compound & space group & case & method & remark & result \\
\hline
Ni2AlB2 & Cmmm, #65 & - & r2SCAN & - & enthalpy of formation -0.2 eV atom⁻¹ \\
ScHf6TaGe16 & P1, #1 & (1-10) surface plane & r2SCAN & on the HfTaGe6 side of (1−10), with the saddle 0.21 eV below the gas & r2SCAN E_act for surface dissociation of H2 (gas-phase initial state) 0 eV \\